Relaxed structures from a DFT study of these cases:
- an α-In2Se3-type monolayer of Ga2Se3 in its polar form; the polar form is taken with its fourfold metal below and sixfold above
- an α-In2Se3-type monolayer of Ga2Se3 at the transition state of uniform polarization reversal; the polar form is taken with its fourfold metal below and sixfold above

They can include metastable forms, forms that only their symmetry keeps from distorting, and reference structures, such as a clean host or a free molecule. Many lattices were held, and may come from another functional.

A free-standing sheet (2 Ga and 3 Se atoms), relaxed in r2SCAN+rVV10:
5
Lattice="3.2702 -1.8881 0 3.2702 1.8881 0 0 0 21" pbc="T T F"
Se 2.573 -1.205 7.283
Ga 1.447 0.695 8.432
Se 2.466 0.338 10.5
Ga 4.918 -0.845 12.568
Se 3.856 1.017 13.717

A free-standing sheet (2 Ga and 3 Se atoms), relaxed in r2SCAN+rVV10 while held at one point of the path of reversal:
5
Lattice="3.2702 -1.8881 0 3.2702 1.8881 0 0 0 21" pbc="T T F"
Se 2.582 -1.206 7.286
Ga 1.455 0.69 8.435
Se 2.49 0.387 10.505
Ga 4.895 -0.869 12.575
Se 3.839 0.999 13.724

A free-standing sheet (2 Ga and 3 Se atoms), relaxed in PBEsol:
5
Lattice="3.2657 -1.8855 0 3.2657 1.8855 0 0 0 21" pbc="T T F"
Se 2.535 -1.239 7.299
Ga 1.408 0.658 8.461
Se 2.508 0.312 10.5
Ga 4.924 -0.794 12.539
Se 3.865 1.064 13.701

A free-standing sheet (2 Ga and 3 Se atoms), relaxed in PBEsol while held at one point of the path of reversal:
5
Lattice="3.2657 -1.8855 0 3.2657 1.8855 0 0 0 21" pbc="T T F"
Se 2.531 -1.264 7.305
Ga 1.403 0.623 8.47
Se 2.546 0.378 10.504
Ga 4.906 -0.8 12.543
Se 3.853 1.063 13.703

A free-standing sheet (2 Ga and 3 Se atoms), relaxed in LDA:
5
Lattice="3.2351 -1.8678 0 3.2351 1.8678 0 0 0 21" pbc="T T F"
Se 2.494 -1.247 7.329
Ga 1.38 0.63 8.483
Se 2.495 0.303 10.5
Ga 4.89 -0.763 12.517
Se 3.837 1.078 13.671

A free-standing sheet (2 Ga and 3 Se atoms), relaxed in LDA while held at one point of the path of reversal:
5
Lattice="3.2351 -1.8678 0 3.2351 1.8678 0 0 0 21" pbc="T T F"
Se 2.49 -1.274 7.336
Ga 1.374 0.593 8.493
Se 2.533 0.367 10.504
Ga 4.873 -0.767 12.52
Se 3.827 1.08 13.673
